Calculated properties

With r²SCAN, we obtain for Bi2YTlO6 (No. 146) a mean Bader basin volume (Tl) of 16.7 Å³, a mean Bader basin volume (Y) of 12.9 Å³, a mean Bader basin volume (Bi) of 19.9 Å³ and a mean Bader basin volume (O) of 14.6 Å³.